crystal, space group, system, functional, remark, result, measured
HgMg4ZnS4Se2, Cm, "Bi substituting for S (site 1 of 4), 1 in 8", TPSS, doubtful: it includes the strain energy of another functional's geometry, substitution energy 3.5 eV, -
RbCsFCl(110) surface, P4mm, 9.5 Å thick layer, DFT-LDA, -, surface energy 0.2 J/m2, -
zinc blende aluminium phosphide(110) surface, F-43m, 5.8 Å thick layer, HSE06 hybrid DFT, -, calculated band gap 1.0 eV, "bulk AlP (sphalerite, F-43m): band gap 2.5 eV (298 K)"
Al4As3Sb(11-20) surface, R3m, 4.1 Å thick layer, DFT (PBE), -, electron affinity 3.7 eV, -
Ti3Sn, Cmcm, "(001) surface, 9.4 Å film", DFT (PBEsol), -, surface energy 1.8 J/m2, -
Bi2Sb4Te9, C2/m, "two-dimensional crystal, 1L", PBE+D3(BJ), -, ionization energy 5.0 eV, -
ZrTi3Si8, Cm, -, WC, -, density of states within about 0.4 eV of the Fermi level 0.278 states/eV per atom, -
Zn4Cd3MgO8, P3m1, -, PBE+U, -, calculated widest gap near the Fermi level 0.483 eV; calculated gap between filled and empty levels 0.483 eV, -
silver indium telluride (AgInTe2), R-3m, "(11-20) facet, 4.2 Å thick layer", MACE-MPA-0 (machine-learned potential), -, surface energy 0.1 J/m2, -
WTiN, P31m, "neutral W-on-Ti antisite defect, 27 atoms per supercell, pure elements as reference", DFT (PBE), -, defect formation energy 2.3 eV, -
MoW2Si6, C222, "neutral Si-site vacancy (next to 3 Mo, 5 Si and 2 W), 36 atoms per supercell, pure elements as reference", SevenNet-0 (machine-learned potential), -, defect formation energy 0.5 eV, -
calcium magnesium silicide (CaMgSi), Pnma, "neutral Mg-on-Si antisite defect, 24 atoms per supercell, pure elements as reference", DFT (PBEsol), -, defect formation energy 2.2 eV, -
V4ScN5, P4/mmm, "neutral N-site vacancy (4-fold site), 30-atom simulation cell", DFT (PBEsol), -, density of states within about 0.4 eV of the Fermi level 0.569 states/eV per atom; spin polarisation near the Fermi level -2.23 %; net spin moment of the cell 0.782 μB; largest spin moment on one atom 0.058 μB, -
tetragonal ferrous sulfide, -, "two-dimensional crystal, number of layers: 2", r2SCAN+rVV10, doubtful, density of states within about 0.2 eV of the Fermi level 0.484 states/eV per atom, -
Sn4GeSeTe4(11-20) surface, R3m, 8.8 Å thick layer, HSE06 hybrid DFT, -, calculated smallest direct gap 1.141 eV, -
Sn6CuAu5(10-10) surface, P-3m1, 7.5 Å thick layer, vdW-DF-C09, -, work function 4.2 eV, -
MoW3Si8(010) surface, Immm, 11.8 Å thick layer, r2SCAN meta-GGA, -, density of states within about 0.2 eV of the Fermi level 0.331 states/eV per atom, -
Ti4CN, Cmmm, "neutral Ti vacancy (next to 1 C and 2 N), 24-atom cell, from the pure elements", DFT (PBE), doubtful: it includes the strain energy of another functional's geometry, defect formation energy 4.1 eV, -
ScYSi2O7, C2, "Bi-on-Si substitution, site fraction 1/6", r2SCAN+D3(BJ)-ATM, -, calculated widest gap near the Fermi level 2.924 eV; calculated gap between filled and empty levels 0.969 eV, -
CdMg4S5(100) surface, I-4m2, 8.1 Å thick layer, r2SCAN+rVV10, -, ionization energy 6.4 eV, -
B2 CoFe, Pm-3m, -, DFT (PBE), -, density 8.306 g/cm³; mean distance to the nearest neighbour 2.461 Å; mean distance from Fe to its 8 nearest neighbours 2.461 Å; mean distance from Co to its 8 nearest neighbours 2.461 Å, "density 8.23 g/cm³ (wairauite, calculated from X-ray cell)"
NiFeB2(010) surface, Pmc21, 7.8 Å thick layer, DFT (PBEsol), -, net moment 0.3 μB/atom, -
InScYN3, I4mm, -, revTPSS, -, hole mass (harmonic mean over directions) 0.363 m_e, -
ZnCd5S2Se4, P3m1, "neutral Se-on-S antisite defect (site 2 of 2), 36-atom simulation cell", PBE0@PBE, -, calculated widest gap near the Fermi level 2.235 eV, -
ReMoS2Te2, Imm2, "neutral Mo-site vacancy, 24 atoms per supercell, pure elements as reference", DFT (PBEsol), -, defect formation energy 2.9 eV, -
Al2Sc3N5, C2/m, -, DFT (PBEsol), -, lattice constant a 10.14 Å; lattice constant b 3.065 Å; lattice constant c 7.482 Å; density 4.248 g/cm³; mean distance to the nearest neighbour 2.102 Å; β of the conventional cell 119.6 °, -
Ni3FeB4(010) surface, Amm2, 7.1 Å thick layer, DFT (PBE), -, work function 4.7 eV, -
VLi6Br7Cl, I4mm, -, PET-OMat-S (machine-learned potential), -, volume 22 Å³/atom, -
MgV2O6, C2/m, "neutral Mg-on-V antisite, 27-atom cell", DFT-LDA, doubtful, calculated widest gap near the Fermi level 1.049 eV, -
ScKO2(11-20) surface, R-3m, 6.4 Å thick layer, DFT (PBEsol), -, surface energy 1.0 J/m2, -
Ni2Pd2RuPtSi3, Amm2, -, MACE-MPA-0 (machine-learned potential), -, bulk modulus 182 GPa, -
Al4GaP3As2, Imm2, -, DFT (PBE), -, energy of formation -0.5 eV/atom, -